First-principles data

Formula & Space group & Case & Functional & Substitution energy [eV] \\
\hline
BaSrMgIn & F-43m & Zn substituting for Mg, 1 in 8 & HSE06 hybrid DFT & -0.13 \\